Computed values

According to r²SCAN, Si at the Ga position (site 2 of 8) in Ga8PAs7 (Cm) (1/16 substitution) has a calculated largest spacing between adjacent energy levels near the Fermi level of 0.843 eV and a calculated HOMO-LUMO gap of 0.000 eV.
At the HSE level, the (11-20) facet of BaRuPtO6 (P312) (5.3 Å thin film) shows a magnetic moment per atom of 0.00 μB per atom.
At the HSE level, the (1 1 0) facet of La2NSeF (C2/m) (15.1 Å thin film) shows a surface energy σ of 0.82 J m⁻².
According to LDA, the (0001) facet of Ir2In3 (P-3m1) (22.0 Å thin film) has a WF of 4.39 eV.
According to MACE-MPA-0 (machine-learned potential), a neutral Cu monovacancy in Nb6NiCu (I4/mmm) (32 atoms per supercell, pure elements as reference) has a formation enthalpy of 1.58 eV.
According to LDA, the (1 0 0) facet of LaGa3Al (I4mm) (6.7 Å thin film) has a WF of 4.17 eV.
At the PBEsol+DMFT level, a sheet of NiC4N2H8O4 (C2/m) (1 layer) shows a largest persistent d-electron local moment in the paramagnet of 1.853 μB and a largest instantaneous d-electron local moment of 1.894 μB.
At the r2SCAN+SOC level, Ba3Au4 (R-3) shows a density of electronic states g(E) within roughly 0.4 eV on either side of the Fermi level of 0.547 states/eV per atom.
At the HSEsol level, the (1 0 0) facet of NiAu5 (C2/m) (17.5 Å thin film) shows a density of electronic states g(E) within roughly 0.2 eV on either side of the Fermi level of 0.353 states/eV per atom.
At the MS0 level, a neutral F interstitial in MoO3 (Pnna) (32-atom cell) (remark: doubtful) shows a net magnetic moment of the simulation cell (spin only) of 0.334 μB and a largest single-site spin moment (m_max) of 0.048 μB.
According to GGA-PBEsol, the (10-10) facet of Sc2Mn3Ge (P63/mmc) (4.2 Å thin film) has a surface energy σ of 2.06 J m⁻².
According to HSE, a (10-10) film of Mn3Ga (about 9 Å thick, with Al for the outermost Ga) has a calculated energy gap of 0.00 eV.